First-principles data

Compound  Symmetry  System  Method  Mean interatomic distance between copper and its 12 nearest neighbouring atoms [angstrom]  Mean interatomic distance between iridium and its 12 nearest neighbouring atoms [angstrom]
In2Cu5Ir5  P2/m  1 + 1 superlattice  r2SCAN meta-GGA  2.724  2.722